DFT results

Tl3CuIn4Se8 in P21 was studied in r2SCAN+rVV10, where its density equals 6.61 g/cm³ and its cohesive energy equals 3.29 eV/atom. As measured, TaC (fcc, Fm-3m) has a density of 14.5 g/cm³. TaC in No. 194 was studied in DFT (PBEsol), where its density equals 14.32 g/cm³, its energy above competing phases equals 56 meV/atom and its states at Fermi level equals 0.20 per eV per atom. VO in No. 59 (temperature: 300) was studied in HSE06 hybrid DFT, where its share of the heat-carrying phonons' scattering that is by four-phonon collisions at 300 K by the Boltzmann equation in HSE06 equals 6.0 % and its free path beyond which half of the heat is carried at 300 K by the Boltzmann equation in HSE06 equals 65.0 nm. the Cs3BiTe3(101) surface in No. 15 was studied in r2SCAN+rVV10, where its surface energy equals 0.20 J/m². The (110) surface of Sc2NiCu in Fm-3m (no spin) was studied in r2SCAN+rVV10, where its work function equals 3.62 eV. Within r2SCAN meta-GGA, Pb4Sn2TaAsO13 in P21 is found to have a net magnetic moment of 0.00 μB per atom. Y2SnTe4 in No. 166 was studied in r2SCAN+rVV10, where its shear modulus equals 17 GPa and its Young's modulus equals 42 GPa. Within G0W0 from r2SCAN, Be5Si3 in No. 63 (start: r²SCAN) is found to have a lifetime of electrons at 2 eV by G0W0 of 10.7 fs, an inelastic mean free path of electrons at 2 eV by G0W0 of 6.2 nm, a lifetime of holes at 2 eV by G0W0 of 9.6 fs, an inelastic mean free path of holes at 2 eV by G0W0 of 7.9 nm and an inelastic mean free path of electrons at 5 eV by G0W0 of 2.1 nm. MgPtO3 in C2/m was studied in Boltzmann equation in r2SCAN, where its share of the lattice thermal conductivity that is tunnelling between modes at 300 K by the Boltzmann equation in r2SCAN equals 2.53 %, its ratio of the best direction's lattice thermal conductivity to the worst's at 300 K by the Boltzmann equation in r2SCAN equals 3.44, its lattice thermal conductivity in its worst direction at 300 K by the Boltzmann equation in r2SCAN equals 4.01 W/(m K), its mean width of the phonons, as a share of their frequency, at 300 K by the Boltzmann equation in r2SCAN equals 2.07 % and its mean lattice thermal conductivity in r2SCAN at 300 K equals 9.8 W/(m K). Ge3Si in P3m1 was studied in r2SCANh, where its volume equals 21.9 Å³ per atom. AgAlP2S6 in No. 163 was studied in r2SCAN+rVV10, where its net magnetic moment equals 0.00 μB per atom. the ZrTaAsS(01-12) surface in No. 156 was studied in r2SCAN+rVV10, where its surface energy equals 2.08 J/m². LiFe2Rh3O8 in No. 212 was studied in r2SCAN+U, where its largest atomic moment equals 3.71 μB, its magnetisation equals 0.00 T and its lead of parallel spins over the best other order equals -26 meV per magnetic atom. KTlTi2V2O10 in No. 33 was studied in r2SCAN+U, where its bulk modulus equals 54 GPa. Pb4MgSe5 in C2/m was studied in HSE06 hybrid DFT, where its calculated band gap equals 0.99 eV. Within DFT (PBEsol), the AcIn3(211) surface in No. 221 is found to have a work function of 3.48 eV.